Simulation summary

Formula	System	Theory	Remark	Indium-115 quadrupolar coupling C_Q [MHz]
amorphous InGaZnO₄ generated with a cooling rate of 3 K/ps	In atom (bonded to 5 O; to 6 O without the defect; 2.15 Å from the defect) at an O vacancy (charge 0; the missing O was bonded to 1 In, 1 Ga and 2 Zn; nearest metals Ga at 1.5 Å, Zn at 1.5 Å, In at 2.2 Å, Zn at 2.5 Å and Zn at 3.6 Å)	LAK on r²SCAN geometries	such values missed their lab check, which had only other elements; a learned potential made the glass	121